Simulation summary

the Al-terminated θ-CuAl2(110) / 8.2 Si atoms per nm² / Al2-terminated θ-CuAl2(110) junction, listed from the bottom up, close-packed rows parallel by DFT (r2SCAN) (remark: an idealized interface) → mean Bader charge of the interlayer's Si atoms -1.37 e, shortest Si-Al distance 2.51 Å, shortest Si-Cu distance 2.38 Å
the fcc Ir(111) / 3.5 Si atoms per nm² / fcc Ir(111) junction, listed from the bottom up, close-packed rows parallel, the two leads aligned by DFT (r2SCAN) (remark: an idealized interface) → mean Bader charge of the interlayer's Si atoms 1.20 e, shortest Si-Ir distance 2.54 Å
hcp Ru(0001) / hcp Ru(0001) interface with 3.5 Si atoms per nm² inserted, listed from the bottom up, close-packed rows parallel by DFT (r2SCAN) (remark: an idealized interface) → mean Bader charge of the interlayer's Si atoms 0.33 e, shortest Si-Ru distance 2.61 Å